Relaxed structures from a DFT study of an O vacancy near the interface of HfO2 on Ga-terminated GaAs(001)

They can include metastable forms and reference structures, such as a clean host or a free molecule. Learned potentials proposed many of the starting structures, and made any amorphous part.

A periodic cell (As80Ga96H4Hf76O173, charge +2), relaxed in HSE06:
429
Lattice="11.3358 11.3358 0 -11.3358 11.3358 0 0.2078 -0.655 27.7449" pbc="T T T"
Ga -5.788 8.331 0.221
Ga 3.329 10.856 0.239
Ga 5.493 8.292 0.279
Ga -7.944 10.875 0.262
Ga 8.316 11.528 0.318
Ga -3.066 11.807 0.263
Ga -0.128 2.864 0.384
Ga 2.47 5.556 0.439
Ga 5.932 13.966 0.421
Ga -0.28 14.459 0.385
Ga -5.447 14.096 0.462
Ga 2.621 16.888 0.455
Ga -2.61 5.261 0.57
Ga 0.341 8.137 0.579
Ga 0.484 19.469 0.566
Ga -2.65 16.961 0.794
As -4.139 9.817 1.516
As 7.185 9.689 1.591
As -6.97 12.646 1.682
As 4.331 12.608 1.657
As 4.284 18.223 1.747
As 4.179 6.864 1.754
As -1.377 6.954 1.821
As -9.623 9.803 1.78
As 1.627 9.795 1.767
As 9.961 12.622 1.766
As -1.394 12.762 1.756
As 1.374 4.032 1.894
As 1.385 15.435 1.878
As 7.18 15.392 1.932
As -4.172 15.52 1.962
As -1.157 18.381 2.008
Ga -2.773 8.494 3.122
Ga -11.186 11.203 3.116
Ga -5.52 11.193 3.087
Ga 5.785 11.151 3.078
Ga 0.107 11.252 3.081
Ga -5.59 5.574 3.212
Ga 5.687 5.606 3.244
Ga -8.393 14.001 3.191
Ga 2.917 13.991 3.154
Ga -2.719 19.818 3.21
Ga 0.007 5.527 3.287
Ga -8.375 8.328 3.257
Ga 2.877 8.325 3.25
Ga 8.621 13.984 3.306
Ga -2.74 14.081 3.312
Ga 0.138 16.89 3.4
As -1.306 9.847 4.542
As -4.157 7.021 4.568
As -6.947 9.81 4.574
As 4.345 9.786 4.563
As -9.825 12.609 4.593
As -4.167 12.603 4.607
As 1.491 12.617 4.579
As 7.155 12.554 4.604
As 4.33 15.448 4.579
As -7.019 15.462 4.619
As -4.165 18.358 4.593
As -1.277 21.193 4.61
As -1.362 4.109 4.702
As 1.465 6.936 4.66
As -1.338 15.483 4.72
As 1.574 18.31 4.731
Ga 0.112 2.69 6.046
Ga -2.789 5.577 6.043
Ga -5.567 8.406 6.024
Ga 0.064 8.411 6.02
Ga 5.754 8.411 6.023
Ga -8.399 11.193 6.013
Ga -2.721 11.227 6.018
Ga 2.916 11.193 5.999
Ga 0.108 14.034 6.049
Ga 5.766 14.037 6
Ga -5.569 14.051 6.02
Ga 2.909 5.537 6.057
Ga 8.617 11.227 6.051
Ga -2.787 16.923 6.059
Ga 2.979 16.864 6.084
Ga 0.101 19.749 6.058
As 1.511 4.11 7.449
As -1.354 6.993 7.429
As 4.341 6.981 7.442
As -4.15 9.818 7.423
As 7.175 9.813 7.432
As -6.986 12.632 7.411
As 4.342 12.627 7.399
As 1.526 15.449 7.442
As -1.339 18.331 7.439
As -1.314 1.307 7.477
As -4.18 4.135 7.465
As -6.959 6.986 7.473
As -9.819 9.817 7.485
As 1.495 9.803 7.455
As -1.319 12.638 7.461
As -4.179 15.48 7.474
Ga 2.973 2.724 8.837
Ga 0.073 5.548 8.81
Ga -2.768 8.403 8.847
Ga 8.571 8.4 8.846
Ga -5.565 11.24 8.841
Ga 5.759 11.237 8.84
Ga 2.97 14.055 8.832
Ga 0.085 16.881 8.813
Ga 0.091 -0.104 8.917
Ga -2.729 2.726 8.895
Ga -5.566 5.577 8.91
Ga 5.742 5.578 8.896
Ga -8.404 8.386 8.901
Ga 2.923 8.385 8.882
Ga 0.081 11.224 8.893
Ga -2.73 14.063 8.887
As 1.499 6.904 10.241
As 1.566 12.658 10.243
As 1.579 1.337 10.263
As 4.331 4.141 10.299
As -1.309 4.177 10.293
As -4.157 7.027 10.315
As 7.165 7.023 10.292
As -6.96 9.836 10.284
As -1.401 9.82 10.274
As 4.363 9.831 10.277
As 9.938 9.812 10.278
As -4.168 12.642 10.288
As 7.171 12.624 10.287
As -1.315 15.517 10.285
As 4.335 15.478 10.287
As 1.496 18.243 10.256
Ga 0.219 2.801 11.649
Ga 0.023 8.323 11.559
Ga 0.203 14.123 11.622
Ga 0.008 19.65 11.586
Ga 2.884 5.511 11.741
Ga -2.723 5.617 11.7
Ga 5.773 8.453 11.741
Ga -8.348 11.28 11.7
Ga 2.959 11.262 11.69
Ga -5.56 14.078 11.706
Ga 5.765 14.062 11.679
Ga 2.899 16.853 11.737
Ga -2.742 16.958 11.692
Ga -5.562 8.463 11.755
Ga -2.851 11.179 11.764
Ga 8.489 11.157 11.774
As -1.227 1.328 12.887
As -9.818 9.712 12.853
As 1.496 9.706 12.868
As -1.247 12.683 12.895
As 4.331 6.995 13.038
As -4.16 4.207 13.09
As -6.991 6.993 13.069
As -1.349 7.017 13.149
As -4.16 15.575 13.121
As -6.95 12.714 13.194
As 4.365 12.704 13.16
As 1.518 15.44 13.241
As -1.399 18.356 13.173
As 1.518 4.122 13.289
As -4.275 9.828 13.338
As 7.069 9.79 13.345
Ga -0.175 10.893 14.082
Ga 11.193 10.887 14.086
Ga -2.732 2.62 14.21
Ga -2.717 13.999 14.247
Ga 2.795 8.307 14.379
Ga 2.752 19.608 14.372
Ga 5.58 5.513 14.492
Ga 0.28 5.866 14.532
Ga 5.576 16.776 14.468
Ga 0.256 17.157 14.464
Ga -2.621 8.517 14.631
Ga 3.246 14.308 14.641
Ga 3.278 3.002 14.673
Ga 8.704 8.509 14.741
Ga -5.321 11.679 14.719
Ga 5.995 11.651 14.655
O 7.581 12.598 14.875
O -3.766 12.667 14.927
O -1.531 9.972 14.97
O 9.842 9.953 14.964
O 1.673 6.981 15.104
O 1.566 18.353 15.053
O 4.312 4.404 15.336
O 4.261 15.723 15.303
H -8.053 9.307 15.447
H 3.374 9.276 15.44
O -10.735 11.206 15.758
O 0.533 11.252 15.756
O -2.29 2.963 16.006
O -2.258 14.335 16.045
O -5.358 5.985 16.193
O 5.92 6.159 16.196
O -8.18 13.343 16.189
O 3.09 13.392 16.196
O -0.19 16.751 16.247
O -0.303 5.498 16.287
O -3.069 7.74 16.289
O 8.198 7.851 16.436
O 5.808 12.172 16.45
O -0.372 8.169 16.492
O -5.479 12.133 16.544
O -0.493 19.443 16.54
O -5.796 8.994 16.666
O 5.482 9.172 16.895
Hf -0.873 10.209 16.97
Hf 10.491 10.204 16.96
Hf -3.49 12.835 17.009
Hf 7.819 12.785 16.961
O 3.405 18.535 17.018
O 0.787 2.794 17.082
Hf -9.649 12.263 17.061
Hf 1.64 12.268 17.054
Hf 1.324 18.308 17.123
Hf -0.935 3.808 17.24
Hf 1.447 7.081 17.155
O 3.496 7.327 17.236
O 3.311 11.144 17.186
O -2.579 11.175 17.236
O 8.768 11.153 17.192
O 0.753 14.107 17.223
Hf 4.206 16.565 17.25
Hf 4.237 5.315 17.261
O -7.966 11.123 17.337
Hf -0.93 15.2 17.306
Hf -4.85 7.508 17.394
Hf 6.389 7.629 17.533
O 2.202 5.191 17.584
Hf -7.566 9.184 17.582
O 2.189 16.475 17.672
Hf -1.566 7.289 17.805
O 1.694 9.036 17.837
O 1.673 20.292 17.764
Hf 4.547 12.726 17.941
Hf 3.794 9.383 17.953
Hf -6.757 12.825 17.982
Hf -1.653 18.745 17.989
O 0.044 0.31 18.197
O 0.034 11.613 18.229
O 4.056 3.535 18.271
O -2.09 5.293 18.259
O 4.071 14.818 18.296
O -2.095 16.697 18.309
O -2.18 2.336 18.534
O 6.536 13.321 18.556
O -4.74 13.475 18.569
O -2.143 13.708 18.584
O 5.339 6.105 18.739
O -6.057 6.167 18.687
O -1.065 9.135 18.746
Hf 1.967 3.611 18.812
O -3.38 7.787 18.826
O -1.017 20.553 18.778
O 0.198 6.936 18.87
Hf 1.972 14.893 18.894
O 0.171 18.289 18.89
O 7.87 7.905 18.987
O -8.94 12.946 18.995
O 2.486 12.874 18.994
O -0.088 3.823 19.171
O -6.479 8.62 19.242
O 4.896 11.178 19.205
O -0.08 15.27 19.227
O 5.036 8.499 19.431
O -6.415 11.661 19.514
Hf 0.847 8.999 19.687
Hf 0.914 20.352 19.671
Hf -0.727 1.166 19.859
Hf -0.764 12.53 19.85
Hf -1.736 4.693 20.133
O 2.494 7.373 20.079
O 2.695 10.102 20.087
O -8.655 10.161 20.118
O 2.481 18.729 20.052
Hf 7.647 13.48 20.206
Hf -1.732 16.111 20.196
Hf -3.703 13.523 20.287
O -2.527 11.856 20.442
Hf 4.482 6.788 20.54
Hf -6.899 6.886 20.487
O 8.858 11.816 20.465
O 2.23 4.626 20.567
O 2.32 15.976 20.604
O -3.685 4.145 20.731
Hf -3.339 8.187 20.749
Hf -6.502 10.116 20.712
O 0.193 10.781 20.704
O 0.195 22.114 20.688
O -3.642 15.507 20.842
Hf 7.87 8.101 20.938
Hf 4.864 10.036 20.862
O -1.659 2.792 21.046
O 0.785 13.269 21.046
O -2.286 6.421 21.131
O -4.539 9.79 21.104
O -1.616 14.157 21.103
O -2.086 17.952 21.105
O 0.718 1.884 21.191
O -4.918 7.022 21.162
Hf -9.039 11.834 21.185
Hf 2.253 11.786 21.168
O 4.992 4.787 21.325
O 6.398 6.827 21.376
O 5.095 16.288 21.448
O -0.251 5.123 21.529
Hf 1.393 6.419 21.478
O 0.359 8.182 21.53
O 6.718 9.715 21.544
Hf 1.427 17.775 21.508
O 0.437 19.569 21.536
O 6.707 12.478 21.602
O -0.202 16.509 21.551
O -2.08 9.436 21.667
O 9.181 9.482 21.71
O -7.832 13.552 21.725
O -4.599 12.586 21.846
O 3.451 13.54 21.805
O -6.961 8.445 21.905
O 4.319 8.361 21.959
Hf 3.337 4.098 22.221
Hf -4.433 5.37 22.166
O -7.2 11.284 22.2
O 4.068 11.255 22.218
Hf 3.447 15.452 22.243
Hf -3.309 11.013 22.251
Hf 8.041 11.097 22.285
O 3.15 6.231 22.445
Hf -0.053 14.569 22.427
Hf -4.692 16.331 22.429
O 3.215 17.657 22.419
Hf -0.191 3.211 22.451
Hf -0.287 21.252 22.623
Hf -0.291 9.895 22.667
O -9.769 10.835 22.804
O 1.562 10.784 22.795
Hf -1.368 6.372 23.113
Hf -1.304 17.728 23.1
O 1.589 3.807 23.211
O -3.399 6.838 23.247
O -1.509 11.519 23.229
O 9.909 11.6 23.21
O 1.671 15.313 23.232
O -3.366 17.633 23.312
O -1.72 4.318 23.44
Hf -6.619 12.849 23.363
O 0.608 6.383 23.537
Hf 4.523 12.764 23.544
O -5.008 14.447 23.605
O -1.396 15.681 23.572
O 0.681 17.836 23.562
Hf 4.121 7.655 23.84
Hf -7.324 7.844 23.795
O -1.172 8.362 23.846
O 6.276 13.756 23.788
O -1.265 19.734 23.75
O -3.88 10.262 23.98
O 0.272 13.441 24.017
O 5.541 5.716 24.055
O 3.88 3.471 24.189
O -5.092 5.195 24.183
O 3.938 14.788 24.198
O -0.086 2.416 24.296
O 7.484 11.004 24.32
O 6.07 8.097 24.423
O -7.079 9.883 24.427
O 2.164 8.312 24.482
O 4.232 9.645 24.489
O -8.451 12.524 24.479
O -5.484 8.001 24.604
O 2.769 12.505 24.588
O 2.239 19.715 24.596
O 0.135 10.323 24.848
Hf 2.345 10.385 24.751
Hf -9.011 10.494 24.776
O 0.133 21.602 24.823
O -5.498 12.118 24.891
Hf 1.913 2.939 25.098
Hf -0.8 12.177 25.147
Hf 1.889 14.339 25.107
O 3.535 17.494 25.083
Hf -0.872 0.718 25.2
O -1.911 6.054 25.216
O 3.318 6.197 25.249
Hf 7.358 6.627 25.243
Hf -3.95 6.747 25.197
O 5.296 11.792 25.25
Hf -5.284 9.947 25.279
Hf 7.026 12.919 25.34
O -2.228 13.598 25.316
O -1.768 17.733 25.305
Hf 1.369 6.647 25.404
Hf 6.041 9.845 25.399
Hf -4.239 13.77 25.365
Hf 1.529 17.889 25.419
O -2.348 2.159 25.475
Hf -1.308 4.074 25.495
O -3.597 15.813 25.511
O 0.6 4.626 25.574
Hf -1.524 15.682 25.585
O 0.623 15.985 25.617
Hf 4.718 4.755 25.674
Hf -1.405 8.99 25.684
Hf 4.925 15.956 25.662
Hf -1.386 20.089 25.669
O 7.95 8.481 26.026
O -3.339 8.484 26.061
O 0.622 1.633 26.437
O 9.589 10.645 26.521
O -1.805 10.839 26.476
O 0.504 13.224 26.458
O 0.155 19.195 26.548
O 3.047 3.908 26.621
O -0.014 7.9 26.557
O 5.99 14.336 26.559
O 3.213 15.251 26.642
O -5.316 6.212 26.692
O 5.841 6.319 26.656
O 2.407 10.561 26.664
O -8.81 10.689 26.674
O -5.632 14.496 26.672
H -3.057 4.87 26.852
O 5.052 9.235 27.201
O -6.258 9.27 27.17
O -4.055 12.358 27.222
O 7.19 11.956 27.312
O -1.076 3.556 27.529
O 1.731 6.32 27.5
H -3.115 17.299 27.521
O 1.918 17.672 27.497
O -1.311 15.127 27.571

A periodic cell (As80Ga96H4Hf76O173, charge +1, net moment 1 μB), relaxed in HSE06:
429
Lattice="11.3358 11.3358 0 -11.3358 11.3358 0 0.2078 -0.655 27.7449" pbc="T T T"
Ga -5.833 8.33 0.224
Ga -7.96 10.894 0.234
Ga 3.347 10.866 0.246
Ga -3.1 11.821 0.25
Ga 5.495 8.292 0.279
Ga 8.318 11.536 0.316
Ga -0.277 2.996 0.382
Ga 2.466 5.557 0.434
Ga 5.97 14.003 0.431
Ga -0.298 14.454 0.386
Ga -5.451 14.119 0.462
Ga 2.61 16.881 0.462
Ga -2.656 5.486 0.64
Ga 0.352 8.146 0.589
Ga 0.489 19.467 0.563
Ga -2.654 16.966 0.79
As -4.154 9.816 1.492
As 7.186 9.694 1.585
As 4.351 12.631 1.647
As -6.979 12.657 1.664
As -1.407 12.752 1.746
As 4.176 6.864 1.751
As -9.629 9.818 1.765
As 1.641 9.81 1.768
As 9.93 12.667 1.762
As 4.264 18.214 1.759
As -4.138 4.109 1.941
As 1.32 4.065 1.879
As -1.308 7.008 1.932
As 1.37 15.428 1.876
As -4.175 15.533 1.968
As -1.158 18.383 2.004
Ga -2.786 8.533 3.148
Ga -11.194 11.23 3.096
Ga -5.526 11.195 3.067
Ga 5.788 11.164 3.076
Ga 0.107 11.26 3.086
Ga -5.6 5.577 3.231
Ga -8.421 14.015 3.159
Ga 2.921 13.998 3.152
Ga -2.719 19.825 3.207
Ga 5.682 5.615 3.252
Ga -8.388 8.338 3.253
Ga 2.88 8.333 3.253
Ga 8.6 14.015 3.318
Ga -2.742 14.078 3.305
Ga 0.037 5.55 3.35
Ga 0.132 16.888 3.399
As -4.16 7.027 4.578
As 7.171 7.03 4.595
As -6.951 9.816 4.567
As 4.35 9.796 4.563
As -1.305 9.87 4.564
As -9.83 12.62 4.586
As -4.177 12.605 4.6
As 1.498 12.623 4.58
As 7.148 12.568 4.612
As -7.036 15.467 4.609
As 4.323 15.453 4.592
As -1.28 21.211 4.599
As -1.364 4.119 4.721
As 1.492 6.958 4.701
As -1.344 15.482 4.72
As 1.564 18.317 4.73
Ga -5.57 8.409 6.022
Ga 0.06 8.427 6.037
Ga 5.757 8.419 6.027
Ga -8.405 11.198 6.005
Ga -2.724 11.243 6.025
Ga 2.915 11.197 6.005
Ga 0.109 14.036 6.047
Ga 5.758 14.045 6.013
Ga -5.58 14.056 6.008
Ga 0.109 2.694 6.052
Ga 2.927 5.543 6.077
Ga -2.802 5.584 6.057
Ga 8.616 11.237 6.05
Ga -2.792 16.924 6.061
Ga 2.973 16.872 6.087
Ga 0.092 19.76 6.053
As -1.355 6.995 7.435
As -4.154 9.825 7.424
As 7.176 9.821 7.436
As -6.99 12.634 7.408
As 4.341 12.627 7.408
As 1.522 15.455 7.445
As -1.343 18.334 7.437
As -1.315 1.311 7.486
As -4.183 4.132 7.479
As 1.512 4.115 7.455
As -6.962 6.992 7.476
As 4.352 6.99 7.458
As -9.823 9.821 7.482
As 1.498 9.81 7.47
As -1.32 12.649 7.469
As -4.187 15.48 7.472
Ga 2.973 2.724 8.838
Ga 0.071 5.55 8.816
Ga -2.77 8.407 8.847
Ga 8.57 8.402 8.847
Ga -5.569 11.243 8.841
Ga 5.758 11.24 8.848
Ga 2.966 14.057 8.834
Ga 0.081 16.884 8.815
Ga 0.089 -0.105 8.916
Ga -2.733 2.727 8.907
Ga -5.569 5.579 8.911
Ga 5.747 5.58 8.903
Ga -8.409 8.389 8.901
Ga 2.923 8.39 8.893
Ga 0.079 11.229 8.898
Ga -2.734 14.07 8.89
As 1.498 6.903 10.249
As 1.564 12.662 10.25
As 1.578 1.336 10.265
As 4.33 4.141 10.303
As -1.307 4.177 10.301
As -4.159 7.03 10.317
As 7.169 7.025 10.3
As -6.962 9.837 10.286
As -1.403 9.821 10.277
As 4.364 9.833 10.288
As 9.939 9.81 10.283
As -4.169 12.641 10.289
As 7.172 12.619 10.299
As -1.316 15.519 10.291
As 4.332 15.479 10.29
As 1.497 18.24 10.259
Ga 0.02 8.322 11.561
Ga 0.2 14.125 11.627
Ga 0.008 19.644 11.584
Ga 0.219 2.8 11.651
Ga 2.878 5.505 11.746
Ga -2.724 5.619 11.7
Ga 5.771 8.451 11.746
Ga -8.347 11.281 11.7
Ga 2.958 11.264 11.695
Ga -5.561 14.076 11.706
Ga 5.763 14.062 11.68
Ga 2.895 16.847 11.741
Ga -2.74 16.957 11.696
Ga -5.565 8.462 11.755
Ga 8.482 11.146 11.78
Ga -2.857 11.176 11.766
As -1.231 1.324 12.883
As -9.817 9.707 12.85
As 1.495 9.706 12.871
As -1.251 12.681 12.897
As 4.329 6.989 13.04
As -4.162 4.208 13.092
As -6.991 6.989 13.071
As -4.159 15.571 13.123
As -1.354 7.019 13.155
As -6.951 12.714 13.197
As 4.366 12.703 13.166
As -1.396 18.351 13.177
As 1.514 4.115 13.3
As -4.283 9.826 13.344
As 1.519 15.431 13.251
As 7.065 9.778 13.357
Ga -0.181 10.889 14.083
Ga 11.189 10.882 14.076
Ga -2.733 2.617 14.205
Ga -2.72 13.993 14.25
Ga 2.792 8.301 14.378
Ga 2.752 19.605 14.37
Ga 5.582 5.51 14.49
Ga 0.274 5.862 14.533
Ga 5.577 16.777 14.474
Ga 0.258 17.149 14.465
Ga -2.631 8.516 14.635
Ga 3.25 14.303 14.649
Ga 3.279 3.001 14.672
Ga 8.7 8.497 14.739
Ga 5.995 11.642 14.653
Ga -5.325 11.674 14.723
O 7.581 12.593 14.872
O -3.77 12.663 14.933
O 9.846 9.94 14.958
O -1.538 9.97 14.974
O 1.669 6.975 15.106
O 1.574 18.343 15.055
O 4.315 4.4 15.338
O 4.268 15.716 15.313
H 3.369 9.264 15.447
H -8.054 9.289 15.458
O -10.732 11.196 15.747
O 0.53 11.244 15.758
O -2.293 2.96 16.003
O -2.261 14.326 16.051
O -5.358 5.985 16.201
O 5.924 6.15 16.197
O -8.177 13.343 16.192
O 3.095 13.386 16.206
O -0.309 5.499 16.294
O -3.075 7.742 16.299
O -0.187 16.742 16.25
O 8.202 7.839 16.438
O 5.813 12.16 16.45
O -0.374 8.164 16.491
O -5.481 12.129 16.549
O -0.489 19.426 16.536
O -5.8 8.991 16.673
O 5.484 9.16 16.891
Hf 10.5 10.185 16.947
Hf -0.877 10.201 16.971
Hf -9.644 12.251 17.047
Hf -3.495 12.828 17.014
Hf 7.826 12.773 16.954
O 3.412 18.523 17.034
O 0.781 2.779 17.083
Hf 1.642 12.256 17.055
Hf 1.33 18.293 17.121
Hf -0.937 3.801 17.239
Hf 1.445 7.071 17.154
O 3.495 7.316 17.236
O 3.314 11.133 17.181
O 8.78 11.142 17.184
O -2.581 11.17 17.243
O 0.753 14.093 17.217
Hf 4.239 5.307 17.259
O -7.964 11.112 17.326
Hf -0.927 15.189 17.303
Hf 4.213 16.554 17.257
Hf -4.857 7.505 17.408
Hf 6.393 7.619 17.532
O 2.202 5.179 17.577
Hf -7.568 9.175 17.594
O 2.193 16.458 17.668
Hf -1.568 7.278 17.8
O 1.694 9.026 17.837
O 1.672 20.28 17.755
Hf 3.795 9.37 17.945
Hf 4.55 12.716 17.937
Hf -6.762 12.817 17.985
Hf -1.651 18.731 17.985
O 0.058 0.286 18.187
O 0.036 11.602 18.233
O 4.06 3.531 18.273
O -2.101 5.284 18.261
O 4.077 14.806 18.302
O -2.094 16.684 18.307
O -2.169 2.316 18.52
O 6.543 13.312 18.551
O -4.744 13.462 18.579
O -2.149 13.697 18.593
O -6.047 6.146 18.698
O 5.343 6.097 18.736
O -1.068 9.126 18.746
Hf 1.967 3.6 18.804
O -3.377 7.769 18.837
O -1.016 20.539 18.77
O 0.194 6.931 18.869
Hf 1.975 14.876 18.89
O 0.177 18.278 18.888
O 7.873 7.893 18.985
O -8.922 12.934 18.978
O 2.487 12.861 18.991
O -0.084 3.839 19.161
O -6.457 8.598 19.241
O 4.898 11.168 19.2
O -0.079 15.256 19.223
O 5.034 8.49 19.426
O -6.418 11.638 19.509
Hf 0.845 8.987 19.686
Hf 0.913 20.334 19.662
Hf -0.729 1.131 19.841
Hf -0.768 12.51 19.856
O 2.491 18.711 20.043
Hf -1.738 4.686 20.133
O 2.492 7.355 20.076
O -8.645 10.139 20.099
O 2.693 10.091 20.086
Hf 7.656 13.465 20.2
Hf -1.733 16.091 20.192
Hf -3.705 13.506 20.294
O -2.533 11.837 20.448
Hf 4.483 6.779 20.535
Hf -6.892 6.865 20.494
O 8.858 11.793 20.454
O 2.235 4.61 20.563
O 2.322 15.957 20.599
O -3.678 4.125 20.742
Hf -6.49 10.094 20.71
O 0.187 10.763 20.71
O 0.195 22.089 20.677
Hf -3.337 8.166 20.759
O -3.642 15.49 20.841
Hf 7.87 8.085 20.935
Hf 4.863 10.027 20.857
O -1.641 2.77 21.014
O 0.782 13.254 21.042
O 0.738 1.862 21.143
O -4.532 9.771 21.112
O -1.618 14.138 21.105
O -2.086 17.934 21.094
O -2.295 6.4 21.16
O -4.914 7.006 21.192
Hf -9.02 11.816 21.165
Hf 2.248 11.769 21.172
O 5.003 4.778 21.312
O 6.395 6.819 21.373
O -0.242 5.119 21.512
Hf 1.396 6.407 21.483
O 0.372 8.173 21.534
O 6.716 9.7 21.537
O 5.1 16.265 21.452
O -0.202 16.495 21.54
Hf 1.43 17.757 21.496
O 0.439 19.55 21.525
O 6.715 12.463 21.591
O -2.077 9.411 21.681
O 9.182 9.461 21.704
O -7.819 13.538 21.709
O 3.441 13.522 21.805
O -6.962 8.431 21.902
O -4.61 12.559 21.854
O 4.315 8.353 21.953
Hf 3.355 4.085 22.207
Hf -4.432 5.345 22.186
O 4.068 11.242 22.215
O -7.193 11.267 22.191
Hf 3.447 15.434 22.244
Hf -3.301 10.993 22.262
Hf 8.041 11.079 22.279
Hf -0.154 3.192 22.4
O 3.157 6.218 22.441
Hf -0.053 14.558 22.423
Hf -4.687 16.322 22.429
O 3.221 17.64 22.401
Hf -0.283 21.237 22.612
Hf -0.287 9.864 22.679
O -9.764 10.826 22.784
O 1.561 10.766 22.797
Hf -1.379 6.322 23.133
Hf -1.301 17.718 23.088
O 1.607 3.805 23.192
O -1.501 11.501 23.225
O 9.908 11.571 23.198
O 1.667 15.306 23.226
O -3.394 6.79 23.297
Hf -6.587 12.838 23.34
O -3.364 17.633 23.303
O -1.695 4.259 23.385
O 0.599 6.358 23.544
Hf 4.512 12.746 23.549
O 0.683 17.826 23.547
O -5.003 14.438 23.585
O -1.396 15.675 23.561
O -1.257 19.724 23.745
Hf 4.12 7.646 23.834
Hf -7.319 7.817 23.792
O 6.265 13.733 23.776
O -1.169 8.32 23.869
O 5.542 5.708 24.047
O -3.856 10.236 23.992
O 0.273 13.427 24.008
O -0.047 2.369 24.234
O 3.893 3.464 24.18
O -5.102 5.157 24.191
O 3.922 14.761 24.196
O 7.478 10.988 24.31
O 6.067 8.088 24.413
O -7.068 9.86 24.41
O 2.155 8.301 24.475
O 4.227 9.636 24.486
O -8.443 12.512 24.467
O -5.479 7.965 24.604
O 2.76 12.486 24.594
O 2.246 19.702 24.59
Hf -8.995 10.48 24.748
Hf 2.341 10.374 24.761
O 0.148 21.591 24.81
O 0.133 10.312 24.852
O -5.485 12.103 24.872
O 3.504 17.464 25.049
Hf 1.95 2.934 25.077
Hf -0.804 12.171 25.146
Hf 1.881 14.329 25.105
Hf -0.865 0.688 25.189
O -1.946 5.882 25.234
O 3.319 6.196 25.245
Hf 7.358 6.62 25.237
Hf -3.951 6.68 25.253
Hf -5.281 9.903 25.268
O 5.295 11.782 25.255
Hf 7.021 12.91 25.335
O -2.226 13.599 25.291
O -1.766 17.728 25.296
O -2.338 2.12 25.425
Hf -1.216 3.962 25.421
Hf 1.369 6.644 25.406
Hf 6.039 9.832 25.392
Hf -4.239 13.76 25.368
Hf 1.52 17.878 25.412
O -3.599 15.81 25.498
O 0.656 4.594 25.559
Hf -1.528 15.675 25.578
O 0.615 15.974 25.607
Hf 4.723 4.757 25.676
Hf -1.414 8.992 25.693
Hf 4.901 15.947 25.667
Hf -1.388 20.074 25.664
O 7.948 8.473 26.014
O -3.326 8.43 26.059
O 0.506 1.743 26.45
O 9.594 10.632 26.512
O -1.825 10.846 26.462
O 0.491 13.22 26.454
O 6.019 14.35 26.548
O 0.152 19.189 26.544
O 3.062 3.9 26.619
O 5.84 6.318 26.649
O -0.04 7.878 26.563
O -8.834 10.717 26.647
O 3.198 15.233 26.645
O -5.441 6.21 26.661
O 2.413 10.545 26.67
O -5.635 14.508 26.661
O -6.274 9.278 27.148
H -3.254 5.548 27.242
O 5.062 9.235 27.192
O -4.042 12.423 27.199
O 7.207 11.98 27.309
O -1.27 3.683 27.476
O 1.73 6.324 27.49
H -3.115 17.303 27.51
O 1.916 17.666 27.485
O -1.325 15.127 27.561
